Computed values

NbAs(110) surface in I4_1md (thickness t = 8.5 Å) was studied in DFT-PBEsol, where its mean distance to the nearest neighbour equals 2.552 Å, its distance between the film's outermost nuclei equals 7.550 Å and its shortest distance between two atoms equals 2.466 Å. Y2HfGeO7(010) surface in Cm (thickness t = 9.3 Å) was studied in DFT-PBEsol, where its mean distance to the nearest neighbour equals 1.903 Å, its distance between the film's outermost nuclei equals 8.161 Å and its shortest distance between two atoms equals 1.737 Å. CaAl2Si2(11-20) surface in P-3m1 (thickness t = 8.3 Å) was studied in DFT-PBE, where its mean distance to the nearest neighbour equals 2.582 Å, its distance between the film's outermost nuclei equals 6.570 Å and its shortest distance between two atoms equals 2.454 Å. Within DFT-PBE, the (010) surface of Sc2TiSiO7 in Cm (13.1 Å film) is found to have a mean distance to the nearest neighbour of 1.786 Å, a distance between the film's outermost nuclei of 12.11 Å and a shortest distance between two atoms of 1.632 Å. Within DFT-r2SCAN, Ga3AlPAs3(010) surface in Cm (thickness t = 7.9 Å) is found to have a mean distance to the nearest neighbour of 2.386 Å, a distance between the film's outermost nuclei of 6.552 Å and a shortest distance between two atoms of 2.328 Å. A sheet of MgGe5O6 was studied in DFT-PBEsol, where its mean distance to the nearest neighbour equals 2.012 Å, its height between the outermost atoms equals 2.041 Å, its lattice constant a equals 5.151 Å, its lattice constant b equals 15.44 Å and its mean distance from Ge to its 4 nearest neighbours equals 2.077 Å. 3R-CuInO2(11-20) surface (thickness t = 6.6 Å) was studied in DFT-PBEsol, where its mean distance to the nearest neighbour equals 1.894 Å, its distance between the film's outermost nuclei equals 5.017 Å and its shortest distance between two atoms equals 1.812 Å. A sheet of TiS3 in P2_1/m (2 ML) was studied in PBE+D3(BJ), where its mean distance to the nearest neighbour equals 2.247 Å, its height between the outermost atoms equals 14.29 Å and its mean spacing of the layers equals 8.627 Å. orthorhombic NiGe(010) surface in Pnma (thickness t = 6.8 Å) was studied in DFT (LDA), where its mean distance to the nearest neighbour equals 2.297 Å, its distance between the film's outermost nuclei equals 5.133 Å and its shortest distance between two atoms equals 2.286 Å. Within DFT-PBE, a sheet of HfZr2Sn3Se12 is found to have a mean distance to the nearest neighbour of 2.709 Å, a height between the outermost atoms of 3.207 Å, a lattice constant a of 7.749 Å, a lattice constant b of 10.17 Å, a mean distance from Hf to its 6 nearest neighbours of 2.701 Å and a mean distance from Zr to its 6 nearest neighbours of 2.720 Å. Within DFT-PBEsol, the (001) surface of CrB-type CaSi in Cmcm (13.5 Å film) is found to have a mean distance to the nearest neighbour of 2.727 Å, a distance between the film's outermost nuclei of 12.06 Å and a shortest distance between two atoms of 2.372 Å. The (11-20) surface of CoAg in R-3m (8.1 Å film) was studied in DFT-PBE, where its mean distance to the nearest neighbour equals 2.506 Å, its distance between the film's outermost nuclei equals 7.122 Å and its shortest distance between two atoms equals 2.286 Å.